Computed values

interstitial hydrogen in low-density amorphous InGaZnO4 (5.24 g/cm³), N = 168 atoms, sample 6, E_F − E_CBM = 0, with respect to ½H2 / HSE06 (remark: a learned potential made the glass; not checked against measurements; includes a lasting rearrangement of the glass) / minimum formation energy across sites in the -1 charge state (O–H configuration with two electrons trapped nearby): -0.18 eV